DFT results

When the reaction Ru(cymene)(chd) → Ru(cymene)* + chd (with further changes of bonds; Ru(cymene)(chd) = (1,3-cyclohexadiene)(p-cymene)ruthenium) on amorphous SiO2 with 4.1 OH per 100 Å² of surface (1.45 nm² supercell) is calculated with r2SCAN+rVV10 (remark: this method missed its lab check on barriers; a lower path may exist; one patch of a glass that a learned potential made; other bonds change too; the products lie above the transition state; the saddle may be that of another motion; the slab has a lower form), the reaction barrier from the adsorbed state is 1.73 eV and the ETS − E(separated reactants) is 0.45 eV.

When an O vacancy (charge +1; the missing O was bonded to 1 Ga and 3 Zn; nearest metals Ga at 1.8 Å, Zn at 2.1 Å, Zn at 2.9 Å, Zn at 3.1 Å and Ga at 3.3 Å) in a-InGaZnO4 obtained at a quenching rate of 3 K ps⁻¹ is calculated with r²SCAN (remark: not checked against measurements; a learned potential made the glass; it may ionize in a larger cell; this form is never the stable one in HSE06), the standard deviation of the full EPR spectrum due to In, Ga and H hyperfine splittings is 89.2 mT, the standard deviation of the full EPR spectrum due to In, Ga and H hyperfine splittings excluding the largest-contributing nucleus is 10.1 mT and the unpaired-spin participation ratio relative to the cell size (about 170 atoms) is 0.031.

We ran RPBE ΔSCF on r2SCAN+rVV10 geometries on an O atom (in CO; bonded to C) of the adsorbed product of the step Ru(dmbd)(CO)3 → Ru(dmbd)(CO)2* + CO* (dmbd = 2,3-dimethylbutadiene) on clean Rh(111) surface (1.01 nm⁻² coverage) (remark: not checked against measurements; the product may have lower forms) and found that its ΔBE(O 1s) vs. O bonded to C in Ru(dmbd)(CO)3(g) (adsorbate-free surface work function added) is -3.61 eV.

When a vacancy–lithium defect pair (Va_Si–Li_i) in Si (spin state with total moment 3 μB for defect charge 0 and 2 μB for defect charge -1) is calculated with DD-r2SCAN (remark: the spin is unsure; the carrier changes its orbital on the way; such barriers missed their lab check, and real ones can be far lower), the Marcus-theory energy barrier to electron capture, initial charge 0 is 0.13 eV and the Marcus hole-capture barrier, q = -1 is 0.41 eV.

When one Fe atom on free-standing monolayer 1H-WS2 with O in place of one S of the upper face is calculated with HSE06+rVV10 on r2SCAN+rVV10 geometries (remark: the same calculation in r2SCAN+rVV10 missed its lab check), the E_sheet + E_free atom − E_sheet+atom at the most stable site is 0.64 eV, the penetration transition-state energy vs. free atom is 2.68 eV, the energy at the global minimum site vs. adatom on the pristine sheet is -0.01 eV and the relative energy of the pass-through transition state (zero: adatom on pristine sheet) is 3.31 eV.

When a hafnium–hydrogen defect pair (Hf_Zr–H_i) in monoclinic ZrO2 (P21/c, monoclinic) (charge -1, C1 symmetry, local vibrational mode: the 3rd highest of 3) is calculated with r²SCAN, the harmonic wavenumber is 968 1/cm.

When gaseous TaHCl2 (name: dichlorohydridotantalum) is calculated with CCSD(T)//ωB97X-D3(BJ) (remark: not checked against measurements; a ground state's spin is unsure), the EA (adiabatic) is 1.07 eV and the anion VDE is 1.45 eV.

When the surface reaction TiCl* → Ti* + Cl* on the N/Ti-terminated TiN(100) surface is calculated with rev-vdW-DF2 (remark: this method puts whole depositions too far uphill), the ΔE_rxn (species adsorbed separately) is 1.01 eV.

When an O atom (bonded to 2 In and 1 Ga; 2.55 Å from the defect) at interstitial H (charge -1; as a hydroxyl; nearest metals Ga at 2.3 Å, In at 2.4 Å, In at 2.6 Å, Zn at 2.7 Å and In at 2.7 Å) in amorphous mixed oxide of indium, gallium and zinc in the atomic proportions 4:1:1 is calculated with r²SCAN (remark: such values missed their lab check; a learned potential made the glass; metals trap two of the electrons, and in HSE06 such forms are almost never as stable as charge +1; the sign means little, as η is near 1), the C_Q(¹⁷O) is 3.48 MHz and the asymmetry parameter of the nuclear quadrupole interaction is 0.99.

When a free-standing 1.77 nm thick (001) film of NbAs (I41md, tetragonal) (12-atomic-layer slab, asymmetric termination, ordered O adsorption on the Nb-terminated top side at a coverage of 8.3 × 10¹⁴ atoms/cm²) is calculated with RPBE on rescaled r2SCAN geometries, the Fermi-level DOS normalized per conductor atom is 0.237 states/(eV atom).

When C at the Σ75 (3 -4 0)/(2 -11 10) 52.2° asymmetric GB in CsCl-type NiAl (lowest-energy configuration from the search, coverage 3.25 nm⁻²) is calculated with PBEsol + Landauer transport (remark: the same calculation in r2SCAN missed its lab check on pure metals' clean boundaries; the solute changed the boundary's structure; may not be converged), the RA_doped − RA_clean is 0.125 fΩ m², the resistance–area product (RA) is 0.814 fΩ m², the R̄ (incident from (3 -4 0) grain) is 45.5 %, the R̄ (incident from (2 -11 10) grain) is 45.9 % and the specific Landauer conductance (per unit area) is 0.5615 ×10¹⁵ S/m².

When the reaction Mo(CO)6 → Mo(CO)5* + CO at a full inhibitor layer of HCOOH (bound by HCOOH + OH* → CHO2* + H2O; 4.5 per nm²), less one molecule per cell, on amorphous Al2O3 with 7.2 OH per 100 Å² of surface (10 Pa gas pressure, 1.11 nm² cell) is calculated with transition-state theory on rev-vdW-DF2//r2SCAN+rVV10 (remark: not checked against measurements; one patch of a glass that a learned potential made; the slab has a lower form; with estimated vibrations), the log10 of the net turnover frequency in s⁻¹ at 150 °C, neglecting competing reactions is -12.8, the log10 of the net turnover frequency in s⁻¹ at 250 °C, neglecting competing reactions is -10.3 and the log10 of the net turnover frequency in s⁻¹ at 350 °C, neglecting competing reactions is -8.6.